Relaxed structures from a DFT study of the reaction H2* → 2 H* on Si-terminated Mo3Si(110) precovered with 17.7 H per nm²

They can include metastable forms and reference structures, such as a clean host or a free molecule. Learned potentials proposed many of the starting structures, and made any amorphous part.

A slab (H24Mo48Si24), relaxed in rev-vdW-DF2 with the first 32 atoms held:
96
Lattice="11.9807 0 0 -3.9936 11.2955 0 0 0 22.5" pbc="T T F"
Si 5.99 0 6
Si 9.984 1.412 6
Si 1.997 2.824 6
Si 5.99 4.236 6
Si -1.997 5.648 6
Si 1.997 7.06 6
Si 5.99 8.472 6
Si -1.997 9.884 6
Mo 0.499 0.706 6.865
Mo 3.494 0.706 6.865
Mo -0.499 3.53 6.865
Mo 8.486 3.53 6.865
Mo 4.493 6.354 6.865
Mo 7.488 6.354 6.865
Mo 0.499 9.178 6.865
Mo 3.494 9.178 6.865
Mo 7.987 0.706 7.729
Mo 5.99 2.118 7.729
Mo 3.994 3.53 7.729
Mo 1.997 4.942 7.729
Mo 0 6.354 7.729
Mo -1.997 7.766 7.729
Mo 7.987 9.178 7.729
Mo 5.99 10.589 7.729
Mo 1.498 2.118 8.594
Mo 10.483 2.118 8.594
Mo 6.489 4.942 8.594
Mo 9.485 4.942 8.594
Mo 2.496 7.766 8.594
Mo 5.491 7.766 8.594
Mo -1.498 10.589 8.594
Mo 1.498 10.589 8.594
Si 0.008 0.012 9.432
Si 4.004 1.422 9.413
Si 7.983 2.818 9.422
Si -0.006 4.236 9.389
Si 3.999 5.645 9.393
Si -0.003 8.47 9.434
Si 3.997 9.887 9.445
Si 7.985 7.066 9.457
Mo 6.515 0.729 10.317
Mo 9.422 0.665 10.309
Mo 5.478 3.49 10.304
Mo 2.535 3.579 10.322
Mo 1.464 6.308 10.329
Mo -1.477 6.403 10.302
Mo -2.507 9.1 10.295
Mo 6.528 9.24 10.294
Mo 2.017 0.735 11.117
Mo 0.02 2.145 11.124
Mo 9.988 3.53 11.139
Mo 3.97 7.743 11.107
Mo 1.996 9.164 11.138
Mo 0.011 10.595 11.145
Mo 7.979 4.944 11.153
Mo 5.978 6.346 11.172
Mo 7.566 10.692 11.992
Mo 4.43 2.01 12.075
Mo 7.571 2.22 12.095
Mo 0.427 4.838 12.051
Mo 3.583 5.03 12.06
Mo -0.462 7.873 12.131
Mo 8.407 7.665 12.238
Mo 4.453 10.458 12.232
H 3.34 0.482 12.536
H 0.68 0.974 12.492
H -0.665 3.261 12.534
H 8.659 3.76 12.548
H 0.651 9.411 12.541
H 7.36 6.09 12.578
H 4.6 6.638 12.558
H 3.255 8.975 12.554
Si 6.168 8.621 12.7
Si 9.853 1.276 12.84
Si -1.904 5.695 12.817
Si -2.081 9.841 12.783
Si 6.104 0.177 12.889
Si 2.212 3.012 12.912
Si 5.905 4.037 12.88
Si 1.753 6.864 12.929
H -1.964 8.001 13.298
H 3.203 4.482 13.693
H 0.789 5.368 13.695
H 5.005 9.388 13.659
H 4.422 2.11 13.807
H 7.506 2.171 13.826
H -0.008 7.719 13.804
H 4.338 10.925 13.882
H 8.325 7.541 13.962
H 10.357 1.618 14.213
H 9.84 5.316 14.247
H -1.879 10.294 14.2
H 1.74 2.636 14.28
H 6.123 4.535 14.277
H 2.31 7.21 14.271
H 1.75 10.998 14.262
